Calculated properties

[r²SCAN] CeO2 in Fm-3m, fluorite-type structure, in shear on (111) along [11-2], other stresses relaxed (remark: past the first instability in r2SCAN): bond distance r_Ce–O (bond with the largest elongation, shear strain 21%) = 2.605 Å, bond distance r_Ce–O (bond with the largest elongation, shear strain 24.5%) = 2.659 Å, bond distance r_Ce–O (bond with the largest elongation, shear strain 28%) = 2.732 Å, bond distance r_Ce–O (bond with the largest elongation, shear strain 31.5%) = 2.838 Å, bond distance r_Ce–O (bond with the largest elongation, shear strain 35%) = 3.019 Å